Formula & System & Functional & Remark & Result \\
\hline
tungsten substituting for indium together with added hydrogen near the amorphous HfO$_{2}$/amorphous In$_{3}$GaZn$_{2}$O$_{8}$ interface & 3.0 angstroms inside the In$_{3}$GaZn$_{2}$O$_{8}$ (amorphous) from interface 1 & TASK & one site in one model; a metastable level in HSE06; the glass itself may hold the carrier; the passivant doesn't stay bonded at the defect; the same calculation in HSE06 missed its lab check & (+3/+2) charge transition level above the VBM of amorphous In$_{3}$GaZn$_{2}$O$_{8}$ 1.73 eV \\
interstitial H near the a-Al$_{2}$O$_{3}$/a-In$_{3}$GaZn$_{2}$O$_{8}$ interface & 0.2 Å from interface 2 in a-Al$_{2}$O$_{3}$, bonded to 1 O for q = +1 and to 1 Ga for q = -1 & TASK & one site in one model; one charge is only metastable; the same calculation in HSE06 missed its lab check & (+1/-1) charge transition level above the VBM of amorphous In$_{3}$GaZn$_{2}$O$_{8}$ 2.55 eV \\